According to r2SCAN on r2SCAN+rVV10 geometries, an O atom (in Cl2H2MoO2; bonded to H and Mo; one of 2 alike) of the adsorbed product of the step O-MoCl3(OH)* + H2O → O-MoCl2(OH)2* + HCl (earlier: MoCl5 binds at O-H and loses Cl as HCl, then H2O replaces the grafted group's Cl with OH, releasing HCl) on low-cristobalite SiO2 (101) facet terminated by single silanols at 4.9/nm² (areal coverage of 0.61 per square nanometer) (remark: the product may have lower forms) has a Bader charge of O (ground state) of -1.08 e, a Bader charge of O (with the core hole, counting its charge) of -0.74 e, an adsorbate's gain of Bader electrons with the core hole (which overstates the charge transfer) of 0.19 and a range of the initial-state O 1s shifts over the like atoms (highest less lowest) of 0.16 eV. According to r2SCAN meta-GGA, a S dopant on an O site in monoclinic HfO2 (defect charge +2, O site with CN = 3, host d(O–Hf) = 2.04–2.14 Å) has a Bader charge of O (one atom 2.9 Å from the defect's centre) of -1.35 e, a Bader charge of O (one atom 3.0 Å from the defect's centre) of -1.35 e, a Bader charge of Hf (one atom 3.2 Å from the defect's centre) of 2.63 e, a Bader charge of O (one atom 3.3 Å from the defect's centre) of -1.34 e, a Bader charge of O (mean over 2 atoms 3.4 Å from the defect's centre) of -1.29 e and a Bader charge of O (one atom 3.8 Å from the defect's centre) of -1.34 e. According to r2SCAN meta-GGA, a complex of a H interstitial and a C dopant on an O site in α-Al2O3 (q = -1) has a Bader charge of O (one atom 2.6 Å from the defect's centre) of -1.68 e, a Bader charge of O (mean over 2 atoms 2.7 Å from the defect's centre) of -1.68 e, a Bader charge of Al (mean over 2 atoms 2.9 Å from the defect's centre) of 2.51 e, a Bader charge of O (one atom 2.9 Å from the defect's centre) of -1.68 e and a Bader charge of O (one atom 3.0 Å from the defect's centre) of -1.68 e.